When the etch step (*O)2SiF2 + HF(g) + HF(g) → (*O)SiF3 + *OH + HF(g) (HF breaking the Si-O back bond, with a second HF as the proton's relay; once the site has reacted with 1 HF) on α-cristobalite SiO2(101) with 4.9 × 10¹⁴ NH2 cm⁻² (1.63 nm² surface cell) is calculated with transition-state theory on HSE06-D3(BJ)//r2SCAN+rVV10 with a CCSD(T) cluster correction (remark: r2SCAN+rVV10 missed its lab check on barriers; a higher saddle may lie on the way; the surface is metastable, as it has a lower form), the log10 of the elementary-step rate constant in s⁻¹ from the adsorbed state at T = 25 °C is -15.0, the log10 of the elementary-step rate constant in s⁻¹ from the adsorbed state at T = 250 °C is -3.4 and the log10 of the elementary-step rate constant in s⁻¹ from the adsorbed state at T = 600 °C is 2.8.